As measured, NbN (phase not stated) has a work function of 3.92 eV. When δ′-niobium nitride (101̄0) (space group No. 194) (t_film = 10.3 Å) is calculated with BLYP, the work function is 2.8 eV.